Crystal  Symmetry  Method  Volume per atom [Å³/atom]
AgK<sub>2</sub>GeBr<sub>5</sub>  Cmc2<sub>1</sub>  r2SCAN+rVV10  30